First-principles data

| Compound | Symmetry | System | Theory | Result |
|---|---|---|---|---|
| In1 Ni1 Pt2 | #139 | - | r2SCAN meta-GGA | net magnetization 0.00 μB/atom |
| layered LiVO2 | #166 | - | r2SCAN+U | bulk elastic modulus 130 GPa |
| L12 Co3Pt | - | (211) face | r2SCAN meta-GGA | E_vac − E_F 4.70 eV |
| Al1 Cu5 Si1 | #12 | - | r2SCAN meta-GGA | enthalpy of formation -0.10 eV atom⁻¹ |